{"formula": "a-TiO2 with an OH site density of 4.1 sites/nm²", "case": "reaction C5H7O2* + H2O → Hacac + OH* at a full inhibitor layer of acetylacetone (enol) (bound by Hacac + OH* → C5H7O2* + H2O; 2.0 per nm²), 1.46 nm² cell", "xc": "r²SCAN+rVV10", "remark": "one patch of a glass that a learned potential made", "d_O-Ti (new bond, product state) [angstrom]": 1.83}